DFT results

HfTiN2 [P-6m2], W substituting for Ti, 1 in 9 by PBEsol -> a-axis length 3.022 angstrom, c-axis length 5.261 angstrom, mean distance between the dopant and its 6 nearest neighbours 2.132 angstrom, per-atom volume change ΔV/V0 0.098 %